DFT results

r²SCAN+SOC run on P1 Se1 Sn1 [Immm, no. 71] finished: atomic volume = 28.6 A^3/atom
OFR2 run on Rh3 Sb1 [Pm-3m, no. 221], -1.2% isotropic strain within the (001) plane finished: atomic volume = 14.8 A^3/atom
DFT (r2SCAN) run on Ag1 O2 Sc1 [P6₃/mmc, no. 194], +0.5% isotropic strain within the (0001) plane finished: conduction-band effective mass = 0.60 m_e
rVV10 run on Se1 Te5 Ti3 [R3, no. 146] finished: near-Fermi-level density of states (DOS, window half-width ≈ 0.2 eV) = 0.528 states/eV per atom
rev-vdW-DF2 run on TaMo2N [C2/m] finished: atomic volume = 13.6 A^3/atom
optB88-vdW run on LuScAs2O8 [I-4] finished: atomic volume = 11.0 A^3/atom
hybrid DFT (HSE06) run on Ga1 N1 Sc3 [P6₃/mmc, no. 194] finished: near-Fermi-level density of states (DOS, window half-width ≈ 0.2 eV) = 0.696 states/eV per atom
DFT (r2SCAN) run on La1 Na2 S3 Sc1 Se1 [Pm, no. 6], -1% isotropic strain within the (010) plane (remark: without LO-TO splitting) finished: highest Γ-point phonon frequency = 285 cm⁻¹